Calculated properties

- NiPt5Sb [P4/mmm]: r2SCAN+SOC magnetic anisotropy energy density 0.27 MJ/m³, MCA energy 0.19 meV per magnetic atom
- Ag2MgF4 [I4/mmm]: r2SCAN shifted to the HSE06 gap refractive index in the long-wavelength limit 1.63, electronic dielectric constant 2.65, index of refraction at 589 nm 1.65, long-wavelength Δn 0.024, optical anisotropy Δn (589 nm) 0.029, Abbe value 43